Computed values

Calculations on a 2D sheet of MgV₂O₂F₈ (#12) (2 ML) with r2SCAN+D3(BJ) yield a CBM depth below vacuum of 6.42 eV.